Computed values

Crystal & Symmetry & Method & Result \\
\hline
ZrIn2 & I41/amd & r²SCAN & energy liberated by reaction with solid Al 0.45 eV per Al atom; relative mass increase Δm/m$_0$ for the first Al uptake step 3.4 % \\
hexagonal MoS$_2$(0001) with a cubic SrCl$_2$(111) overlayer, lattice match 2 & - & r2SCAN+rVV10 with HSE06 band edges & valence band offset ΔE$_v$ (positive if lower in MoS$_2$) -2.50 eV; conduction band offset ΔE$_c$ (positive if lower in MoS$_2$) 2.70 eV \\